First-principles data

With r²SCAN, we obtain for TaPO$_{5}$ (space group P4/nmm) a calculated density of 5.824 g cm⁻³, an average nearest-neighbor distance ⟨d$_{NN}$⟩ of 1.609 angstrom, a lattice parameter a of 6.453 angstrom, a c lattice constant of 3.998 angstrom and an average nearest-neighbor distance at the 4-coordinate P site of 1.527 angstrom.

With DFT-LDA, we obtain for HfV$_{2}$Rh$_{9}$ (space group P$\bar{3}$m1) (remark: doubtful: it includes the strain energy of another functional's geometry) an energy relative to the composition-weighted average of VRh$_{3}$ and HfRh$_{3}$ in their Pm$\bar{3}$m forms of 7.547 meV atom⁻¹.

With evGW0@r²SCAN, we obtain for CdB$_{2}$TiO$_{6}$ (space group R$\bar{3}$) a calculated band gap of 5.45 eV.

Calculations on Rh$_{3}$Zn (space group P6$_{3}$/mmc) (keeping the Cu$_{3}$Zn lattice) with DFT-LDA yield a DOS near E$_{F}$ (about ±0.2 eV) of 1.045 states/eV per atom.